Within r2SCAN+rVV10 with HSE06 band edges, tetragonal Mo2N(001) deposited on trigonal Mg3Sb2(10-11) (remark: this method failed a lab check: a barrier's change between two metals on one substrate) is found to have an electron barrier height of -0.02 eV and a hole barrier height of 0.53 eV.
the orthorhombic Ru5Si3(010)/monoclinic YTaO4(001) interface was studied in r2SCAN+rVV10, where its d_min (film–substrate) equals 1.73 Å and its interfacial dipole shift equals 0.02 eV.
cubic Ir(111) deposited on t-ZrO2(101) was studied in r2SCAN+rVV10 with HSE06 band edges (remark: this method failed a lab check: a barrier's change between two metals on one substrate), where its electron barrier height equals 2.47 eV and its hole barrier height equals 3.23 eV.
Within r2SCAN+rVV10, P63/mmc MoS2(0001) on Pa-3 PtP2(110) is found to have a work of separation of 0.33 J m⁻², a d_min (film–substrate) of 2.25 Å and an interfacial dipole shift of -0.10 eV.
Within a dielectric-dependent hybrid+SOC, the KTaxNb1−xO3 (x = 0.25)/Ca0.5Pb0.5Zr0.5Sn0.5O3 interface on a (001) Ca0.5Pb0.5Zr0.5Sn0.5O3 substrate (remark: this method failed a lab check: barrier for electrons) is found to have a conduction band discontinuity ΔEc (positive if higher in Ca0.5Pb0.5Zr0.5Sn0.5O3) of 2.134 eV.
Within r2SCAN, an a-La0.8Mg0.2O1.4/GaN gate stack (remark: a learned potential made the glass) is found to have a ρ (insulator) of 5.582 g/cm3 and an electronic contribution to the insulator's dielectric constant of 3.969.
the rhombohedral CrBr3(0001)/cubic Si(110) interface was studied in r2SCAN+rVV10, where its work of separation equals 0.22 J m⁻², its d_min (film–substrate) equals 3.31 Å and its interfacial dipole shift equals 0.11 eV.
Within dielectric-dependent PBE0, an a-Ge0.8B0.2O1.9/4H-SiC gate stack (remark: a learned potential made the glass) is found to have a calculated band-gap energy of the gate insulator of 7.329 eV.
the γ-Ca2GeO4(100)/Nowotny–Juza LiZnN(100) interface was studied in r2SCAN+rVV10, where its work of separation equals 1.26 J m⁻², its d_min (film–substrate) equals 1.84 Å and its interfacial dipole shift equals -2.50 eV.
the cubic ZnTe(111)B/trigonal CaCd2As2(0001) interface was studied in r2SCAN+rVV10, where its work of separation equals 0.89 J m⁻², its d_min (film–substrate) equals 2.35 Å and its interfacial dipole shift equals 0.49 eV.
P6/mmm LaGa2(0001) on R-3m Bi2Te3(0001) was studied in r2SCAN+rVV10 (remark: this method failed a lab check: work of separation), where its work of separation equals 1.81 J m⁻².
trigonal B2O3(01-11) covered by cubic CaTe(100) was studied in r2SCAN+rVV10 with HSE06 band edges, where its valence band discontinuity ΔEv (positive if higher in CaTe) equals 4.79 eV and its conduction band discontinuity ΔEc (positive if higher in CaTe) equals -1.70 eV.